{"formula": "Mg3Fe3P4O16", "sg": "P1", "xc": "r²SCAN", "enthalpy of formation [eV per atom]": -2.41}
{"formula": "ZnAg2SiTe4", "sg": "I-4", "xc": "a photodiode's simulation (drift-diffusion, with HSE06's gap and AMSET on r2SCAN's bands)", "photodiode 3 dB bandwidth [GHz]": 60.85, "bandwidth × quantum efficiency [GHz]": 55.90, "J_sat [A/cm²]": 13593.3, "quantum efficiency η at λ = 630 nm [%]": 92}